Computed values

Within HSE06 hybrid DFT, Al6S2OSe6 in Imm2 is found to have a formation enthalpy of -1.23 eV atom⁻¹.
Within OFR2, Zr4IrPdP2 in Pm (remark: doubtful: it includes the strain energy of another functional's geometry) is found to have a formation enthalpy of -1.08 eV atom⁻¹.
FeGaCu₂O₄ in #187 was studied in r2SCAN meta-GGA, where its formation enthalpy equals -1.36 eV atom⁻¹.
Al3NbO7 in Pnma was studied in DFT-LDA (remark: doubtful: it includes the strain energy of another functional's geometry), where its formation enthalpy equals -2.96 eV atom⁻¹.
Sn₂Pb₃Se₅ in #139 was studied in DFT-LDA (remark: doubtful: it includes the strain energy of another functional's geometry), where its formation enthalpy equals -0.52 eV atom⁻¹.
Within DFT (PBEsol), Pb₂V₃HfC₂ in #156 is found to have a formation enthalpy of -0.34 eV atom⁻¹.
Within r2SCAN meta-GGA, WMnSe₄ in #13 (remark: doubtful: it includes the strain energy of another functional's geometry) is found to have a formation enthalpy of -0.32 eV atom⁻¹.
Sn₃CdS₃Te in #160 was studied in PET-OMat-S (machine-learned potential), where its formation enthalpy equals -0.35 eV atom⁻¹.
Within MACE-MPA-0 (machine-learned potential), ordered TiW₀.₅Mo₀.₅Cr in #12 is found to have a formation enthalpy of -0.01 eV atom⁻¹.
GeAt2 in P63mc was studied in rev-vdW-DF2, where its formation enthalpy equals -0.42 eV atom⁻¹.
Within HSE06 hybrid DFT, MnMg₄STe₄ in #82 (remark: doubtful: it includes the strain energy of another functional's geometry) is found to have a formation enthalpy of -1.06 eV atom⁻¹.
Within PET-MAD-S 1.6 (machine-learned potential), a sheet of Au3Ga3Se4Te2 is found to have a formation enthalpy of -0.25 eV atom⁻¹.
Within MS0, Bi₂UO₆ in #164 is found to have a formation enthalpy of -2.06 eV atom⁻¹.
Within DFT (PBEsol), AuZnInSe3 in Cm is found to have a formation enthalpy of -0.37 eV atom⁻¹.
BaSeCl in #12 was studied in DFT (PBEsol), where its formation enthalpy equals -1.96 eV atom⁻¹.
Within PET-MAD-S 1.6 (machine-learned potential), AuZnPd₂Pt₄Mg₈ in #10 is found to have a formation enthalpy of -0.74 eV atom⁻¹.
Al₃Au₈Mg₄Si in #221 was studied in DFT (PBEsol), where its formation enthalpy equals -0.43 eV atom⁻¹.
BeMgO2 in I-42d was studied in BEEF-vdW, where its formation enthalpy equals -2.68 eV atom⁻¹.
In₃Ru in #136 was studied in HSE06 hybrid DFT, where its formation enthalpy equals -0.29 eV atom⁻¹.
Ag₃Cu in #221 was studied in SCAN (remark: doubtful: it includes the strain energy of another functional's geometry), where its formation enthalpy equals 0.08 eV atom⁻¹.
ordered Cd₀.₆Mg₀.₄S₀.₈Se₀.₂ in #44 was studied in DFT (PBEsol), where its formation enthalpy equals -0.87 eV atom⁻¹.
Within PET-MAD-S 1.6 (machine-learned potential), In₃Cu₂Sb₂ in #12 is found to have a formation enthalpy of 0.08 eV atom⁻¹.
Within RPA@PBEsol, Ir₂RuNb in #123 (remark: doubtful: it includes the strain energy of another functional's geometry) is found to have a formation enthalpy of -0.52 eV atom⁻¹.
Within r2SCAN meta-GGA, Al2Ga2PAs3 in F-43m is found to have a formation enthalpy of -0.56 eV atom⁻¹.
BaSiCl₆ in #225 was studied in DFT (PBEsol), where its formation enthalpy equals -1.55 eV atom⁻¹.
Within r2SCAN meta-GGA, Ir₄ScMg in #216 is found to have a formation enthalpy of -0.56 eV atom⁻¹.
Within DFT (PBEsol), CaLiBN₂ in #119 is found to have a formation enthalpy of -1.00 eV atom⁻¹.
Ti2ZrSiGe5 in C2 was studied in SCAN+rVV10 (remark: doubtful: it includes the strain energy of another functional's geometry), where its formation enthalpy equals -0.51 eV atom⁻¹.
NpCuNO in P4/nmm was studied in MACE-MPA-0 (machine-learned potential), where its formation enthalpy equals -1.23 eV atom⁻¹.
SrCa2Te3 in C2/c was studied in HSE06 hybrid DFT, where its formation enthalpy equals -1.87 eV atom⁻¹.
Within r2SCAN meta-GGA, ScHg₂RbTe₄ in #23 is found to have a formation enthalpy of -0.75 eV atom⁻¹.
Within PET-OMat-S (machine-learned potential), Ga₄Hg₃PdBa₂ in #115 is found to have a formation enthalpy of -0.41 eV atom⁻¹.